According to r2SCAN+rVV10//rev-vdW-DF2, CHOH on acac-precovered Ru(10-15) (1.8 acac/nm²) (1.69 nm² cell, acac: acetylacetonate) (remark: the same calculation in rev-vdW-DF2 missed its lab check on clean surfaces; the clean surface's cell may differ in width) has a weakening of adsorption relative to the clean surface (positive if weaker) of -0.09 eV. According to rev-vdW-DF2, Rh(Me-amd)(CO)2 adsorbed on Rh(111) precovered with 5.7 NH per nm² (1.57 nm² cell, Me-amd: N,N'-dimethylacetamidinate) (remark: this method missed its lab check on clean surfaces; a ligand is bound by another atom than usual) has a weakening of adsorption relative to the clean surface (positive if weaker) of 1.20 eV. According to rev-vdW-DF2, BH2 on acac-precovered Ir(211) (1.6 acac/nm²) (1.82 nm² cell, acac: acetylacetonate) (remark: this method missed its lab check on clean surfaces; the layer rearranges into a lower form than its reference; an adsorbed state may be short-lived; the search may have missed a lower arrangement of the layer; the clean surface's cell may differ in width) has a weakening of adsorption relative to the clean surface (positive if weaker) of 0.09 eV.